PET-MAD-S 1.6+D3(BJ) (machine-learned potential) predicts that GaSc4Al2N7 (I4mm) (+0.75% biaxial strain parallel to (110)) has a strain energy of 1.615 meV/atom and an avg. in-plane stress (+ = tension) of 3.361 GPa.
MACE-MPA-0 (machine-learned potential) gives Ce2MnN2Cl2 (I4/mmm) (+3% [001] uniaxial strain, lateral dimensions fixed) a strain energy of 0.370 meV/atom and a uniaxial normal stress (compression negative) of -0.424 GPa.
rev-vdW-DF2 predicts that Mg3Al4 (C2/m) (+2% biaxial (001) strain at constant perpendicular cell length) (remark: doubtful: it includes the strain energy of another functional's geometry) has a strain energy of -5.089 meV/atom.
GGA-PBEsol gives Zn8Se7Te (R3m) (+1.5% [0001] uniaxial strain, lateral dimensions fixed) a strain energy of 1.605 meV/atom and a uniaxial normal stress (compression negative) of 1.665 GPa.
rigid-ion Morse (force field) predicts that MgZnO2 (P3m1) (-0.5% biaxial strain parallel to (0001)) has a strain energy of 0.293 meV/atom and an avg. in-plane stress (+ = tension) of -0.799 GPa.
GGA-PBEsol gives ZnCl2 (Pna21) (-2.4% [010] uniaxial strain, lateral dimensions fixed) a strain energy of 0.879 meV/atom and a uniaxial normal stress (compression negative) of -0.250 GPa.
GGA-PBE predicts that Cd2SeTe (P3m1) (+3% biaxial strain parallel to (0001)) (remark: doubtful) has a strain energy of 11.42 meV/atom.
PET-OMat-S (machine-learned potential) predicts that Fe3Co3PtNi5 (Pm) (-1.2% uniaxial strain along [001]) has a strain energy of 0.878 meV/atom and a uniaxial normal stress (compression negative) of -2.027 GPa.
CHGNet 0.3.0 (machine-learned potential) predicts that α-Ta (+2% biaxial strain parallel to (001)) has a strain energy of 5.440 meV/atom and an avg. in-plane stress (+ = tension) of 2.439 GPa.
SevenNet-0 (machine-learned potential) gives CdZnSnO4 (Pmma) (+1.6% biaxial strain in the (001) plane) a strain energy of 3.548 meV/atom and an avg. in-plane stress (+ = tension) of 2.644 GPa.
GGA-PBE predicts that In2GaSb3 (Cc) (+1% biaxial strain in the (010) plane, other dimensions held) has a strain energy of 1.833 meV/atom and an avg. in-plane stress (+ = tension) of 0.886 GPa.
GGA-PBE predicts that SnSi2Ge3 (P3m1) (-2.4% biaxial strain parallel to (11-20)) has a strain energy of 12.10 meV/atom and an avg. in-plane stress (+ = tension) of -3.224 GPa.
PET-OMAD-S (machine-learned potential) gives B2 LaMg (+1% biaxial (110) strain at constant perpendicular cell length) a strain energy of 1.434 meV/atom and an avg. in-plane stress (+ = tension) of 0.764 GPa.
revTPSS gives InGaNAs (P3m1) (+3.6% uniaxial strain parallel to [1-100]) (remark: doubtful: it includes the strain energy of another functional's geometry) a strain energy of 3.851 meV/atom.
MACE-MPA-0 (machine-learned potential) predicts that AlInGa4As6 (Cm) (+3.6% biaxial (001) strain at constant perpendicular cell length) has a strain energy of 26.63 meV/atom and an avg. in-plane stress (+ = tension) of 4.392 GPa.
GGA-PBE predicts that Al2NP (P3m1) (-4.5% biaxial (0001) strain at constant perpendicular cell length) has a strain energy of 53.76 meV/atom and an avg. in-plane stress (+ = tension) of -13.81 GPa.
PET-OMat-S (machine-learned potential) predicts that ZrSiO4 (Imm2) (+3.6% [100]/[001] shear strain) has a strain energy of 1.612 meV/atom and a shear stress τ of 0.612 GPa.
non-SCC DFTB (tight binding) predicts that SiO2 (P6222) (+1.5% biaxial strain in the (11-20) plane) has a strain energy of 3.969 meV/atom and an avg. in-plane stress (+ = tension) of 3.265 GPa.
GGA-PBEsol predicts that ZnSnAsSb (R3m) (+2% uniaxial strain parallel to [1-100]) has a strain energy of 2.467 meV/atom and a uniaxial normal stress (compression negative) of 1.446 GPa.
rigid-ion Morse (force field) gives MgZnSnO4 (Imma) (+2.4% biaxial strain parallel to (001)) a strain energy of 1.842 meV/atom and an avg. in-plane stress (+ = tension) of 0.092 GPa.
rigid-ion Morse (force field) gives GeSiO4 (Cmmm) (+1.6% uniaxial strain parallel to [100]) a strain energy of 2.326 meV/atom and a uniaxial normal stress (compression negative) of 5.155 GPa.
GGA-PBE gives BaSrHfTiO6 (F-43m) (+3.6% biaxial (110) strain at constant perpendicular cell length) a strain energy of 37.84 meV/atom and an avg. in-plane stress (+ = tension) of 11.62 GPa.
GGA-PBEsol predicts that a sheet of WSSe (both in-plane lattice constants changed by -1%) has a strain energy of 3.219 meV/atom and an average in-plane stress σ2D (+ tensile, − compressive) of -1.765 N/m.
PET-OMat-S (machine-learned potential) gives Mg5Cd2O7 (C2/m) (-2% biaxial strain parallel to (001)) a strain energy of 7.739 meV/atom and an avg. in-plane stress (+ = tension) of -5.855 GPa.